Task: estimate the HSE06 result for a lattice vacancy (VSi) in diamond cubic Si (charge +1, spin 1/2, about D2d symmetry, nucleus: Si with 3 Si at 2.34 to 2.40 Å, with the most spin, mean of 4 alike) (remark: the ground state is unsure; may not be the lowest state of this charge; not fully relaxed; not the lowest state that a search found; the isotropic part lacks core polarization).
Answer: isotropic hyperfine interaction with the ²⁹Si nucleus -113 MHz and silicon-29 dipolar hyperfine coupling constant (A∥ − A_iso)/2 -17.1 MHz

Task: estimate the PBEsol on HSE06 geometries result for the oxygen–oxygen complex (O_{i}–O_{i}) in 4H-SiC (4H polytype, charge +1, spin 1/2, about Cs symmetry, nucleus: Si with 2 O at 1.58 to 1.70 Å and 2 C at 1.78 Å, 2.61 Å from the atom with the most spin) (remark: this charge is never the stable one; the isotropic part lacks core polarization).
Answer: isotropic hyperfine interaction with the ²⁹Si nucleus -19.3 MHz and silicon-29 dipolar hyperfine coupling constant (A∥ − A_iso)/2 -5.97 MHz